compound	space group	system	theory	remark	result
Sc2CoPd	P4/mmm	-	DFT-HSE06	-	density of states N(E) averaged over approximately EF ± 0.2 eV 0.347 states/eV per atom; spin polarization near the Fermi level 30.94 %; largest local magnetic moment (spin contribution) 1.666 μB
Hf2RuAu	Fm-3m	-	r²SCAN+D3(BJ)+SOC	-	density of states N(E) averaged over approximately EF ± 0.2 eV 0.738 states/eV per atom; Fermi velocity averaged over the Fermi surface 4.869 10⁵ m/s
Ag2AsS3	Imm2	-	HSEsol	doubtful: it relaxed to a cell whose proportions differ from the given one's by over 8%	density of states N(E) averaged over approximately EF ± 0.2 eV 0.074 states/eV per atom
YCu2Sn	I4/mmm	at the lattice parameters of YRh2Sn	r²SCAN-L	-	density of states N(E) averaged over approximately EF ± 0.2 eV 0.352 states/eV per atom; Fermi velocity averaged over the Fermi surface 7.090 10⁵ m/s